hydroxylated (101) face of α-cristobalite SiO2 with 4.9 OH nm⁻² present as single silanols, band of the Si-O stretch of O bonded to Mo and Si (one mode per cell) at the reacting site after the step O-MoOCl3* + H2O → O-MoOCl2(OH)* + HCl (earlier: MoOCl4 binds at O-H and loses Cl as HCl), 1.6 nm² cell
functional: PBEsol
remark: not checked against measurements; the product may have lower forms
infrared intensity (per cell, field normal to the surface): 240 km/mol

clean Si(001)-2×1, with its top two layers of Ge, band of the rock of AsH2 bonded to Ge (one mode per cell) at the reacting site after the step AsH3(g) → AsH2* + H* (at the two atoms of one dimer (bare Ge and bare Ge)), 2.4 nm² cell
functional: PBEsol
remark: not checked against measurements; the product may have lower forms; rough, from few k-points
infrared intensity (per cell, summed over both in-plane directions): 89 km/mol

uncovered (0001) face of ruthenium, band of the bend of CH bonded to two C and two Ru (mixed with the bend of CH bonded to two C and Ru; the higher in wavenumber of 2 such; one mode per cell) at the reacting site before the step C5H5* → C5H4* + H* (earlier: Cp is adsorbed alone), 1.0 nm² cell
functional: r2SCAN+rVV10
remark: not checked against measurements
infrared intensity (per cell, field normal to the surface): 0.6 km/mol

(0001)-oriented β-Si3N4 with 6.0 NH2 and 6.0 NH surface species per nm², band of the Si-N stretch of NH2 bonded to Si (one mode per cell) at the reacting site after the step N-H* + SiMe2(NMe2)2 → N-SiMe(NMe2)2* + CH4, 1.5 nm² cell
functional: PBEsol
remark: not checked against measurements; the product may have lower forms; rough, from few k-points
infrared intensity (per cell, summed over both in-plane directions): 190 km/mol

amorphous InGaZnO4 slab bearing 6.9 OH per square nanometer of surface, band of the Si-H stretch of SiH2 bonded to N and O (the lower in wavenumber of 2 such; one mode per cell) at the reacting site before the step O-SiH2(NHtBu)* + H2O → O-SiH2(OH)* + tBuNH2 (earlier: SiH2(NHtBu)2 binds at O-H and loses NHtBu as tBuNH2), 1.2 nm² cell
functional: rev-vdW-DF2
remark: not checked against measurements; one small patch, and a learned potential made the glass
infrared intensity (per cell, field normal to the surface): 26 km/mol